Simulation summary

| Crystal | Symmetry | Method | Result |
|---|---|---|---|
| monoclinic potassium sodium neptunium chloride (K<sub>2</sub>NaNpCl<sub>6</sub>) | P2<sub>1</sub>/c, No. 14 | DFT-HSE06 | calculated band gap 3.8 eV |
| orthorhombic CoSCl | Pmmn, No. 59 | r2SCAN + spin-orbit coupling | valence spin splitting 0.00 meV; valence spin splitting coefficient α 0.00 eV Å; conduction spin splitting 0.00 meV; conduction spin splitting coefficient α 0.00 eV Å |
| monoclinic C<sub>7</sub>H<sub>2</sub>NBr<sub>3</sub> | P2<sub>1</sub>/m, No. 11 | r2SCAN+rVV10 | distance to the next valence band 0.00 eV |
| BaCuPo2O7 | No. 40 | DFT-r2SCAN | mean electron mass 1.80 electron masses |
| tetragonal Zr-Nb-Rh compound Zr<sub>2</sub>Nb<sub>2</sub>Rh | I4/mmm, No. 139 | DFT-r2SCAN | states at the Fermi level 0.97 per eV per atom |
| rhombohedral SrPo(BO<sub>3</sub>)<sub>2</sub> | R-3, No. 148 | DFT-r2SCAN | volume 13 Å³ per atom |
| Ni2(m-dobdc) (C<sub>8</sub>H<sub>2</sub>Ni<sub>2</sub>O<sub>6</sub>) | - | r2SCAN+rVV10 | bulk modulus 19 GPa |
| ScTaV2O6 | R3 | r2SCAN+U shifted to the HSE06 gap | refractive index at long wavelengths 2.34; electronic permittivity 5.47; refractive index at 589 nm 2.58; birefringence at long wavelengths 0.043; birefringence at 589 nm 0.072; onset of direct absorption at 1 per μm 2.66 eV |